Simulation summary

monoclinic HfO2, nickel interstitial, net spin 1 μB at charge +1 and 0 μB at charge 0
functional: HISS
remark: a lower electronic state was found; one vibration describes it poorly; such barriers missed their lab check, and real ones can be far lower
classical capture barrier from the configuration-coordinate curves (electron capture at charge +1): 0.35 eV
Marcus capture barrier (electron capture at charge +1): 0.09 eV

zinc oxide (ZnO), substitutional carbon impurity at the oxygen site, net spin 2 μB at charge 0 and 1 μB at charge -1
functional: DD-r2SCAN
remark: such barriers missed their lab check, and real ones can be far lower
classical capture barrier from the configuration-coordinate curves (electron capture at charge 0): 0.00 eV
Marcus capture barrier (electron capture at charge 0): 0.00 eV
Marcus capture barrier (hole capture at charge -1): 1.20 eV

monoclinic Ga2O3, substitutional iron impurity at the gallium site complexed with a hydrogen interstitial, on the Ga site with 6 O neighbours at a mean 2.00 Å, net spin 4 μB at charge +2 and 5 μB at charge +1
functional: DD-r2SCAN
remark: the pair isn't bound at some charges; such barriers missed their lab check, and real ones can be far lower
classical capture barrier from the configuration-coordinate curves (electron capture at charge +2): 2.30 eV

indium phosphide (InP), substitutional palladium impurity at the indium site, net spin 2 μB at charge -1 and 1 μB at charge -2
functional: r²SCAN
remark: the spin is unsure; one charge would lose its carrier to a band; such barriers missed their lab check, and real ones can be far lower
classical capture barrier from the configuration-coordinate curves (electron capture at charge -1): 0.04 eV
Marcus capture barrier (electron capture at charge -1): 0.04 eV
Marcus capture barrier (hole capture at charge -2): 1.31 eV

α-Al2O3 in R-3c, interstitial Ni, net spin 1 μB at charge +1 and 0 μB at charge 0
functional: HISS
remark: one vibration describes it poorly; such barriers missed their lab check, and real ones can be far lower
classical capture barrier from the configuration-coordinate curves (electron capture at charge +1): 0.02 eV
Marcus capture barrier (electron capture at charge +1): 0.00 eV

aluminum nitride (AlN), substitutional hafnium impurity at the aluminum site, net spin 1 μB at charge 0 and 2 μB at charge -1
functional: r²SCAN
remark: the spin is unsure; such barriers missed their lab check, and real ones can be far lower
classical capture barrier from the configuration-coordinate curves (electron capture at charge 0): 0.22 eV
Marcus capture barrier (electron capture at charge 0): 0.21 eV

InGaZnO4 in P2/m, F on O's site next to Li on Zn's site, with its cations ordered, on the O site with 3 In + 1 Zn neighbours at a mean 2.12 Å, net spin 2 μB at charge +2 and 1 μB at charge +1
functional: HISS
remark: from an extrapolated curve; such barriers missed their lab check, and real ones can be far lower
classical capture barrier from the configuration-coordinate curves (electron capture at charge +2): 0.82 eV
Marcus capture barrier (electron capture at charge +2): 1.01 eV
Marcus capture barrier (hole capture at charge +1): 0.15 eV

HfZrO4 in Pc, Sc on Hf's site next to a vacancy of O, on the O site with 2 Hf + 1 Zr neighbours at a mean 2.11 Å, net spin 1 μB at charge 0 and 0 μB at charge -1, in a metastable form at charge -1
functional: r²SCAN
remark: the host also self-traps holes; such barriers missed their lab check, and real ones can be far lower
classical capture barrier from the configuration-coordinate curves (hole capture at charge -1): 2.38 eV

Si, substitutional germanium complexed with substitutional nitrogen, net spin 1 μB at charge 0 and 0 μB at charge -1
functional: DD-r2SCAN
remark: such barriers missed their lab check, and real ones can be far lower
classical capture barrier from the configuration-coordinate curves (electron capture at charge 0): 0.01 eV
Marcus capture barrier (electron capture at charge 0): 0.00 eV
Marcus capture barrier (hole capture at charge -1): 0.38 eV

zinc-blende GaAs in F-43m, Be on Ga's site next to a vacancy of Ga, net spin 3 μB at charge -1 and 2 μB at charge -2, in a metastable form at charge -1
functional: r²SCAN
remark: the spin is unsure; the pair isn't bound at some charges; from an extrapolated curve; such barriers missed their lab check, and real ones can be far lower
classical capture barrier from the configuration-coordinate curves (electron capture at charge -1): 0.51 eV
Marcus capture barrier (electron capture at charge -1): 0.84 eV
classical capture barrier from the configuration-coordinate curves (hole capture at charge -2): 0.02 eV
Marcus capture barrier (hole capture at charge -2): 0.01 eV

magnesium oxide (MgO), substitutional vanadium impurity at the magnesium site, net spin 1 μB at charge +2 and 2 μB at charge +1
functional: DD-r2SCAN
remark: from an extrapolated curve; such barriers missed their lab check, and real ones can be far lower
classical capture barrier from the configuration-coordinate curves (hole capture at charge +1): 0.21 eV

rutile (TiO2), substitutional rhenium impurity at the titanium site, net spin 1 μB at charge +2 and 2 μB at charge +1, in a metastable form at charge +1
functional: r²SCAN
remark: depends on the cell's size; from an extrapolated curve; such barriers missed their lab check, and real ones can be far lower
classical capture barrier from the configuration-coordinate curves (electron capture at charge +2): 0.00 eV
Marcus capture barrier (electron capture at charge +2): 0.00 eV

2H-WSe2, substitutional nitrogen impurity at the selenium site, net spin 1 μB at charge 0 and 0 μB at charge -1
functional: DD-r2SCAN
remark: from an extrapolated curve; such barriers missed their lab check, and real ones can be far lower
classical capture barrier from the configuration-coordinate curves (hole capture at charge -1): 1.76 eV

alpha-quartz SiO2 in P3221, substitutional carbon impurity at the oxygen site complexed with a copper interstitial, net spin 1 μB at charge 0 and 0 μB at charge -1, in a metastable form at charge -1
functional: HISS
remark: such barriers missed their lab check, and real ones can be far lower
classical capture barrier from the configuration-coordinate curves (electron capture at charge 0): 0.62 eV
Marcus capture barrier (electron capture at charge 0): 0.53 eV

cubic diamond (C), substitutional germanium complexed with substitutional magnesium, net spin 1 μB at charge +1 and 0 μB at charge 0
functional: r²SCAN
remark: it has rearranged away from the named sites; from an extrapolated curve; such barriers missed their lab check, and real ones can be far lower
classical capture barrier from the configuration-coordinate curves (hole capture at charge 0): 0.16 eV
Marcus capture barrier (hole capture at charge 0): 0.14 eV

4H-SiC, silicon-on-carbon antisite complexed with a hydrogen interstitial, on the quasi-cubic site of C, net spin 0 μB at charge +1 and 1 μB at charge 0, in a metastable form at charge 0
functional: HSE06
remark: one charge is never the lowest (negative U); from an extrapolated curve; such barriers missed their lab check, and real ones can be far lower
classical capture barrier from the configuration-coordinate curves (electron capture at charge +1): 0.09 eV

gallium nitride (GaN), substitutional lithium impurity at the gallium site complexed with a substitutional zinc impurity at the gallium site, net spin 1 μB at charge -2 and 0 μB at charge -3
functional: DD-r2SCAN
remark: the pair isn't bound at some charges; from an extrapolated curve; such barriers missed their lab check, and real ones can be far lower
classical capture barrier from the configuration-coordinate curves (hole capture at charge -3): 1.49 eV

cassiterite (SnO2), substitutional palladium impurity at the tin site, net spin 0 μB at charge 0 and 1 μB at charge -1
functional: HSE06
remark: such barriers missed their lab check, and real ones can be far lower
classical capture barrier from the configuration-coordinate curves (electron capture at charge 0): 0.24 eV
classical capture barrier from the configuration-coordinate curves (hole capture at charge -1): 0.82 eV

monoclinic ZrO2 in P21/c, Pt on Zr's site, net spin 2 μB at charge +2 and 1 μB at charge +1
functional: r²SCAN
remark: the same atoms are lower as another defect; one charge would lose its carrier to a band; the host also self-traps holes; from an extrapolated curve; such barriers missed their lab check, and real ones can be far lower
classical capture barrier from the configuration-coordinate curves (hole capture at charge +1): 0.18 eV
Marcus capture barrier (hole capture at charge +1): 0.19 eV

zircon-type HfSiO4, substitutional copper impurity at the hafnium site, net spin 1 μB at charge -2 and 0 μB at charge -3
functional: r²SCAN
remark: such barriers missed their lab check, and real ones can be far lower
classical capture barrier from the configuration-coordinate curves (electron capture at charge -2): 0.16 eV
Marcus capture barrier (electron capture at charge -2): 0.13 eV

bixbyite In2O3, substitutional selenium impurity at the oxygen site, net spin 0 μB at charge +4 and 1 μB at charge +3
functional: DD-r2SCAN
remark: it has rearranged away from the named sites; one charge is never the lowest (negative U); from an extrapolated curve; such barriers missed their lab check, and real ones can be far lower
classical capture barrier from the configuration-coordinate curves (electron capture at charge +4): 0.11 eV
Marcus capture barrier (electron capture at charge +4): 0.10 eV

gallium phosphide (GaP), substitutional rhenium impurity at the gallium site, net spin 1 μB at charge +1 and 0 μB at charge 0
functional: HISS
remark: from an extrapolated curve; such barriers missed their lab check, and real ones can be far lower
classical capture barrier from the configuration-coordinate curves (hole capture at charge 0): 0.50 eV

zinc-blende Si0.5Ge0.5, substitutional carbon impurity at the silicon site complexed with a hydrogen interstitial, an ordered alloy, net spin 1 μB at charge 0 and 0 μB at charge -1, in a metastable form at charge -1
functional: r²SCAN
remark: the same atoms are lower as another defect; from an extrapolated curve; such barriers missed their lab check, and real ones can be far lower
classical capture barrier from the configuration-coordinate curves (hole capture at charge -1): 0.29 eV

cubic Y2O3 in Ia-3, substitutional cobalt impurity at the yttrium site, on the Y site with 6 O neighbours at a mean 2.28 Å, net spin 6 μB at charge +2 and 5 μB at charge +1, in a metastable form at charge +1
functional: HSE06
remark: the same atoms are lower as another defect; the spin is unsure; a lower electronic state was found; the carrier changes its orbital on the way; the host also self-traps holes; from an extrapolated curve; such barriers missed their lab check, and real ones can be far lower
classical capture barrier from the configuration-coordinate curves (hole capture at charge +1): 0.04 eV